Calculated properties

r2SCAN+rVV10 predicts that the reaction Ge-H* + MoO2Cl2 → Ge-MoO2Cl* + HCl on Si₀.₅Ge₀.₅(100):OH,H with OH on Si and H on Ge in each dimer, alternating sides along the row (1.22 nm² cell) (remark: not checked against measurements; one random arrangement of the alloy; other bonds change too) has an E(adsorbed products) − E(separated reactants) of -0.27 eV, an overall energy change of reaction from isolated reactants to isolated products of 0.30 eV and a reaction energy for desorption of the gaseous product of 0.57 eV. rev-vdW-DF2//r2SCAN+rVV10 gives the reaction Ru(acac)2* + H2 → RuH(acac)* + Hacac on amorphous WO3 with 4.1 OH per nm² (a model of tungsten's native oxide), carrying the product of O-H* + Ru(acac)3 → O-Ru(acac)2* + Hacac (1.46 nm² cell) (remark: not checked against measurements; one patch of a glass that a learned potential made; the precursor's own reaction is doubtful) an E(adsorbed products) − E(separated reactants) of 0.78 eV, an overall energy change of reaction from isolated reactants to isolated products of 1.29 eV and a reaction energy for desorption of the gaseous product of 0.52 eV. HSE06-D3(BJ)//r2SCAN+rVV10 predicts that the reaction [C4H9S]* + MoO2Cl2 → Cl* + [C4H9S]MoO2Cl at a full inhibitor layer of butanethiol (bound by BuSH + OH* → C4H9S* + H2O; 5.7 per nm²), less one molecule per cell, on wurtzite-type CoO(0001) surface with a bridging OH coverage of 5.7 nm⁻² (model of the native oxide of Co) (1.40 nm² cell) (remark: not checked against measurements; its electronic state is in doubt; other bonds change too) has an E(adsorbed products) − E(separated reactants) of -0.27 eV. rev-vdW-DF2//r2SCAN+rVV10 gives the reaction Ta(NMe2)5 → Ta(NMe2)4* + NMe2* (Ta(NMe2)5 = pentakis(dimethylamido)tantalum) on pristine cubic TaN(100), distorted (1.54 nm² cell) (remark: not checked against measurements; a structure isn't fully relaxed; its electronic state is in doubt; the ideal slab's distortion is peculiar to this cell) an E(adsorbed products) − E(separated reactants) of -4.28 eV. r2SCAN+rVV10 gives the reaction OctPO3H2 → C8H18O3P* + H* (by O-H scission; OctPO3H2 = octylphosphonic acid) on amorphous HfO₂ surface with an OH density of 6.7 nm⁻² (2.39 nm² cell) (remark: not checked against measurements; one patch of a glass that a learned potential made) an E(adsorbed products) − E(separated reactants) of -2.91 eV. r2SCAN+rVV10 predicts that the reaction Ru(acac)(CO)2* + H2 → RuH(CO)2* + Hacac on Cu2O(100) with 5.6 bridging OH per nm² (a model of copper's native oxide), carrying the product of O-H* + Ru(acac)2(CO)2 → O-Ru(acac)(CO)2* + Hacac (1.43 nm² cell) (remark: not checked against measurements; the precursor's own reaction is doubtful; the reference surface relaxed to a lower form; the surface rearranged as it relaxed) has an E(adsorbed products) − E(separated reactants) of -0.71 eV, an overall energy change of reaction from isolated reactants to isolated products of 0.94 eV, a reaction energy including product desorption, relative to the separated reactants, with the surface annealed of 0.83 eV and a reaction energy for desorption of the gaseous product of 1.64 eV. rev-vdW-DF2//r2SCAN+rVV10 gives the reaction Hf(NMe2)4 → C8H23HfN4* + H* (by C-H scission; Hf(NMe2)4 = tetrakis(dimethylamido)hafnium) at a full inhibitor layer of aniline (bound by aniline → C6H6N* + ½ H2; 2.7 per nm²) on bare W(110) (1.48 nm² cell) (remark: not checked against measurements; the inhibitors move aside, over an unknown barrier) an E(adsorbed products) − E(separated reactants) of -0.47 eV. r2SCAN+rVV10 predicts that the reaction Cu(dmap)2 → C10H23CuN2O2* + H* (by C-H scission; Cu(dmap)2 = bis(1-dimethylamino-2-propoxo)copper) on clean copper (111) surface (1.48 nm² cell) (remark: not checked against measurements) has a ΔE, separated reactants → adsorbed products, annealed surface of -2.31 eV.